## Fe2OCl4 (space group Pnnm)
r2SCAN+U+rVV10 results
enthalpy of formation: -1.12 eV atom⁻¹

## ruthenium arsenide RuAs$_{4}$ (space group P2$_{1}$/c), non-spin-polarized
r2SCAN+rVV10 results
enthalpy of formation: -0.22 eV atom⁻¹

## ditantalum nitride (Ta$_{2}$N) (space group Pnnm), non-spin-polarized
r²SCAN results
enthalpy of formation: -1.00 eV atom⁻¹
experiment: Ta2N (phase not stated): formation enthalpy -270.9 kJ/mol (298 K)

## intermetallic ZrMoGa$_{3}$ (space group C2/m)
GGA-PBEsol results
enthalpy of formation: -0.42 eV atom⁻¹

## zinc tungsten oxide Zn$_{2}$WO$_{5}$ (space group P2$_{1}$2$_{1}$2$_{1}$), non-spin-polarized
r²SCAN results
enthalpy of formation: -1.97 eV atom⁻¹

## TaSiN3 (space group Pc)
r²SCAN results
enthalpy of formation: -1.23 eV atom⁻¹

## FeRhAl2 (space group I4/mmm)
r²SCAN results
enthalpy of formation: -0.68 eV atom⁻¹

## gallium selenide Ga$_{3}$Se$_{4}$ (space group P2/c)
r2SCAN+rVV10 results
enthalpy of formation: -0.66 eV atom⁻¹

## PtAs2O6 (space group P-31m)
r²SCAN results
enthalpy of formation: -0.94 eV atom⁻¹

## delta-iron selenide
r2SCAN+rVV10 results
enthalpy of formation: -0.26 eV atom⁻¹
experiment: formation enthalpy -75 kJ/mol (NiAs type, 298 K)

## Au$_{2}$GeP$_{2}$ (space group I4$_{1}$md)
r²SCAN results
enthalpy of formation: -0.05 eV atom⁻¹

## titanium tantalum nitride TiTaN$_{3}$ (space group C2/m)
r²SCAN results
enthalpy of formation: -1.44 eV atom⁻¹